DFT results

We ran HSE06 on orthorhombic Y₂PtAl [Amm2] and found that its N(E) within ~0.4 eV of EF is 0.712 states/eV per atom. When monoclinic Sb₃TeS [P2/m] (1:1 superlattice) is calculated with PBEsol, the N(E) within ~0.4 eV of EF is 0.467 states/eV per atom. We ran r2SCAN+rVV10 on Ta4ReWMnCr [Pmm2] (3 + 3 superlattice) and found that its N(E) within ~0.4 eV of EF is 0.561 states/eV per atom. We ran EV93 on orthorhombic BaSrMgZnN [Pmm2] (2:2 superlattice) and found that its N(E) within ~0.4 eV of EF is 0.657 states/eV per atom. We ran r2SCAN on monoclinic Mg₂YLuAu₄Zn₄ [P2/c] (2:2 superlattice) and found that its N(E) within ~0.4 eV of EF is 0.409 states/eV per atom. We ran r2SCAN on hexagonal Sr₂AgPdAu₈ [P6̄m2] (1:1 superlattice) (remark: doubtful) and found that its N(E) within ~0.4 eV of EF is 0.299 states/eV per atom. We ran PBEsol on Ta3Nb3Pt2 [R-3] (2 + 2 superlattice) and found that its N(E) within ~0.4 eV of EF is 1.031 states/eV per atom. When tetragonal La₄MgAgPb₂ [P4/nmm] (2:2 superlattice) is calculated with r2SCAN, the N(E) within ~0.4 eV of EF is 0.818 states/eV per atom.